DFT results

At the r2SCAN+rVV10 level, the reaction Hf(MeCp)2Me(OMe) → Hf(MeCp)2(OMe)* + Me* (Hf(MeCp)2Me(OMe) = methoxo(methyl)bis(methylcyclopentadienyl)hafnium) at a full inhibitor layer of butanethiol (bound by BuSH → C4H9S* + ½ H2; 6.1 per nm²), less one molecule per cell, on Cu(111) (clean surface) (1.48 nm² surface unit cell) (remark: a surface atom is drawn up, over an unknown barrier; an unconfirmed saddle) shows a QTAIM charge of the reacting Cu atom at the transition state of 0.20 e, a QTAIM charge of the reacting Hf atom at the transition state of 2.16 e and a QTAIM charge of the reacting C atom at the transition state of -0.39 e.